r2SCAN+rVV10 gives the etch step (*O)3Si(NH2) + HF(g) + H2O(g) → (*O)2SiF(NH2) + *OH + H2O(g) (HF breaking the Si-O back bond, with H2O as the proton's relay) on α-cristobalite SiO2 (101) slab, NH2 coverage 4.9 nm⁻² (cell area 1.63 nm²) (remark: the surface is metastable, as it has a lower form) an E_HOMO (slab, before reaction, vs. vacuum) of -5.93 eV, a lowest unoccupied level of the slab relative to the vacuum level before reaction of -0.50 eV, a slab HOMO energy vs. vacuum after reaction, with any gas-phase product removed of -6.11 eV and a lowest unoccupied eigenvalue of the reacted slab, referenced to the vacuum level, with no gas-phase products present of -0.77 eV. r2SCAN+rVV10 gives the reaction O-H* + TiCl4 → O-TiCl3* + HCl (first ligand exchange) on hydroxylated m-HfO2(-111) surface with 2.3 nm⁻² terminal OH, 2.3 nm⁻² bridging OH and 2.3 nm⁻² H2O (cell area 1.31 nm²) (remark: other bonds change too) an energy of the slab's highest occupied state with respect to vacuum after reaction and desorption of any gaseous byproduct of -7.32 eV, a vacuum-aligned lowest empty level of the slab after reaction and purge of any gaseous product of -4.10 eV and a post-step minus pre-step surface dipole moment per cell (outward positive, any released gas excluded) of -0.56 e Å. r2SCAN+rVV10 gives a neutral S atom on Si's site in H-covered Si(001)-2×1, strained by −3.0% in its plane (2.22 nm² cell) (remark: a carrier lies partly on the slab's underside; includes a rearrangement of the surface; its k-points omit Γ, so the gap may be too wide) a highest occupied level of the slab (with S in the third atomic layer (under a dimer row), relative to vacuum) of -4.68 eV, a lowest unoccupied level of the slab (with S in the third atomic layer (under a dimer row), relative to vacuum) of -3.95 eV, a highest occupied level of the slab (with S in the ninth atomic layer, relative to vacuum) of -4.02 eV and a lowest unoccupied level of the slab (with S in the ninth atomic layer, relative to vacuum) of -3.76 eV. r2SCAN+rVV10 gives the etch step *YF2 + HCl(g) → *YF2-Cl + H (on 1 O) (HCl splitting its H-Cl bond) on fluorinated bixbyite Y2O3(111) at 9.3 F/nm² (site Y initially bonded to O at 2.20, 2.22, 2.28, 2.33 Å and F at 2.29, 2.38 Å, 1.94 nm² cell) (remark: one edge is a state of the slab's back; the surface has many forms, and lower ones may exist) an E_HOMO (slab, before reaction, vs. vacuum) of -5.62 eV and a lowest unoccupied level of the slab relative to the vacuum level before reaction of -2.05 eV. r2SCAN+rVV10 gives the reaction Al-N-H* + TiCl4 → Al-N-TiCl3* + HCl (next cycle's ligand exchange; following N-H* + AlMe3 → N-AlMe2* + CH4 and then N-AlMe2* + NH3 → N-AlMe(NH2)* + CH4 and then N-AlMe(NH2)* + NH3 → N-Al(NH2)2* + CH4; the grafted Al is bonded to one N and two NH2 of the surface) on β-Si3N4(0001) surface with 6.0 NH2/nm² and 6.0 NH/nm² (cell area 1.50 nm²) a pre-reaction HOMO level of the slab relative to E_vac of -4.44 eV, a slab LUMO energy relative to vacuum before the reaction step of -0.80 eV, an energy of the slab's highest occupied state with respect to vacuum after reaction and desorption of any gaseous byproduct of -5.98 eV and a vacuum-aligned lowest empty level of the slab after reaction and purge of any gaseous product of -3.59 eV. r2SCAN+rVV10 gives the etch step *GeBr3 + HBr(g) → *GeBr3-Br + H (on 1 O) (HBr splitting its H-Br bond; once the site has reacted with 3 HBr) on clean (110) face of GeO2 in the tetragonal rutile structure (cell area 1.07 nm²) (remark: sensitive to the slab's thickness) an E_HOMO (slab, before reaction, vs. vacuum) of -7.59 eV and a lowest unoccupied level of the slab relative to the vacuum level before reaction of -5.43 eV. r2SCAN+rVV10 predicts that the reaction Ge2H5* + H* → GeH2* + GeH4(g) (elimination from an adsorbed fragment; the group's GeH3 leaves with the other site's H, and its Ge atom bonds to that site) at two bonded surface atoms (Si-Ge2H5 and Si-H) on otherwise hydrogen-terminated Si(110) surface (cell area 1.25 nm²) (remark: its k-points omit Γ, so the gap may be too wide) has a pre-reaction HOMO level of the slab relative to E_vac of -5.32 eV, a slab LUMO energy relative to vacuum before the reaction step of -3.26 eV, an energy of the slab's highest occupied state with respect to vacuum after reaction and desorption of any gaseous byproduct of -5.10 eV and a vacuum-aligned lowest empty level of the slab after reaction and purge of any gaseous product of -3.17 eV. r2SCAN+rVV10 predicts that the reaction GeH3SiH3(g) + H* → GeH3* + SiH4(g) (exchange with a surface group; the molecule's Ge atom gives one of its own H atoms to the leaving group, and takes the surface's) at a surface Ge atom next to Si on H:Si(001)-2×1 (cell area 2.36 nm²) (remark: its k-points omit Γ, so the gap may be too wide) has a pre-reaction HOMO level of the slab relative to E_vac of -5.38 eV, a slab LUMO energy relative to vacuum before the reaction step of -3.39 eV, an energy of the slab's highest occupied state with respect to vacuum after reaction and desorption of any gaseous byproduct of -5.37 eV and a vacuum-aligned lowest empty level of the slab after reaction and purge of any gaseous product of -3.39 eV. r2SCAN+rVV10 predicts that the etch step (*Ge)GeBr3 + HBr(g) → *GeH + GeBr4(g) (HBr breaking the last Ge-Ge back bond; once the site has reacted with 2 HBr) on (2×1) Ge(100) with one bromine atom chemisorbed on each atom of the surface dimers (cell area 1.28 nm²) (remark: includes the strain of a crowded layer; its k-points omit Γ, so the gap may be too wide) has an E_HOMO (slab, before reaction, vs. vacuum) of -6.05 eV and a lowest unoccupied level of the slab relative to the vacuum level before reaction of -4.69 eV. r2SCAN+rVV10 predicts that the reaction O-H* + ZrBr4 → O-ZrBr3* + HBr (first ligand exchange) on hydroxylated α-Al2O3(0001), with 15.3 bridging OH per nm² (1.37 nm² cell) has a pre-reaction HOMO level of the slab relative to E_vac of -5.57 eV, a slab LUMO energy relative to vacuum before the reaction step of -0.60 eV, an energy of the slab's highest occupied state with respect to vacuum after reaction and desorption of any gaseous byproduct of -7.24 eV and a vacuum-aligned lowest empty level of the slab after reaction and purge of any gaseous product of -3.14 eV. r2SCAN+rVV10 predicts that a neutral Al atom on Si's site in H-covered Si(001)-2×1 (2.36 nm² cell) (remark: its k-points omit Γ, so the gap may be too wide) has an E_HOMO − E_vac of the slab with Al in the top atomic layer of -5.23 eV and a lowest unoccupied state of the slab with Al in the first atomic layer, relative to E_vac of -5.11 eV. r2SCAN+rVV10 predicts that the etch step CF3I(g) → CF3 (on 1 Ga) + I (on 1 Ga), where the CF3 is held only through its F, with no bond from its C to the surface (CF3I breaking its C-I bond) on bare (10-10) surface of GaN (cell area 0.99 nm²) has an E_HOMO (slab, before reaction, vs. vacuum) of -5.87 eV, a lowest unoccupied level of the slab relative to the vacuum level before reaction of -3.95 eV and a change in surface-normal dipole per cell at the TS vs. the pre-reaction surface (outward positive) of -0.22 e Å.